## monoclinic HfO2 (space group P2_1/c), complex formed by an O vacancy defect and a S-on-O substitution, at O sites with 3 Hf neighbors (average 2.08 Å) and 3 Hf neighbors (average 2.08 Å), spin moment 1 μB in the +3 charge state and 0 μB in the +2 charge state, with the +3 charge state in a metastable structure
DFT-r2SCAN results
remark: it has rearranged away from the named sites; one charge is never the lowest (negative U); the host also self-traps holes; such energies were too low in their lab check
vertical valence-band-to-defect transition energy, initial charge +3: 1.18 eV